Computed values

1. CoIO$_6$Rh (P$\bar{3}$1c, no. 163): r²SCAN ⟨V$_{Bader}$⟩(Co) 9.4 Å3, ⟨V$_{Bader}$⟩(Rh) 11.5 Å3, ⟨V$_{Bader}$⟩(I) 9.1 Å3, ⟨V$_{Bader}$⟩(O) 11.5 Å3
2. Cu$_8$GeS$_6$ (Pmn2$_1$, no. 31): r²SCAN germanium electric field gradient (V$_{zz}$) 2.89 ×10²¹ V/m², η of the EFG at Ge 0.37, Ge NQCC (absolute value) 13.7 MHz, highest ν$_{NQR}$(Ge) 2.26 MHz
3. As$_2$FrNbO$_8$ (C2/m, no. 12): r²SCAN O 2p electron count per atom (filled states) 4.9, oxygen 2p band centre (filled states only, valence band top at zero) -2.23 eV
4. Ca2AuAs (Fm-3m): r²SCAN Au 5d electron count per atom (filled states) 9.9, gold 5d band centre (filled states only, valence band top at zero) -4.67 eV, As 4s electron count per atom (filled states) 1.8, arsenic 4s band centre (filled states only, valence band top at zero) -10.62 eV, As 4p electron count per atom (filled states) 4.7, arsenic 4p band centre (filled states only, valence band top at zero) -2.39 eV
5. Ge$_7$H$_8$N$_2$O$_{15}$ (C2/c, no. 15): HSE calculated energy gap 4.89 eV
6. Li$_5$SSb (P4/mmm, no. 123), antimony-121 Mössbauer spectra: r²SCAN Sb IS vs. InSb 2.10 mm/s, electric quadrupole interaction parameter eQV_zz for antimony -0.60 mm/s, antimony electric field gradient (V$_{zz}$) 1.37 ×10²¹ V/m², η of the EFG at Sb 0.00
7. Au2MnIn (P2/m): r²SCAN absolute local spin moment on Mn including SOC 4.20 μ_B, net spin magnetisation including spin-orbit coupling 4.33 μB per formula unit
8. Co$_4$PdRh (F$\bar{4}$3m, no. 216): r²SCAN reflectance (λ = 450 nm) 58 %, reflectance (λ = 550 nm) 58 %, reflectance (λ = 633 nm) 59 %, reflectance (λ = 650 nm) 59 %
9. Cu$_2$HfS$_3$ (P2$_1$/m, no. 11): r2SCAN+rVV10 calculated SOC-corrected minimum direct gap 0.84 eV
10. AgAs$_2$InO$_7$ (C2/c, no. 15): r2SCAN shifted to the HSE06 gap direct absorption edge (α = 1 μm⁻¹) 3.84 eV, calculated absorption threshold measured from the band-gap energy 1.00 eV, direct absorption edge (α = 10 μm⁻¹) 5.54 eV, α$_{direct}$ at λ = 589 nm 0.00 per μm, ideal solar cell efficiency for a 0.5 μm thick absorber with direct absorption only 1.1 %
11. F$_5$KNaNbO (P4/nmm, no. 129): r²SCAN calculated energy gap 5.10 eV
12. C$_3$NSe$_3$Y$_8$ (R$\bar{3}$m, no. 166): r²SCAN partial DOS of Y 4d states at E$_F$ per eV and Y atom 0.39, partial DOS of C 2p states at E$_F$ per eV and C atom 0.056, partial DOS of N 2p states at E$_F$ per eV and N atom 0.019, partial DOS of Se 4p states at E$_F$ per eV and Se atom 0.045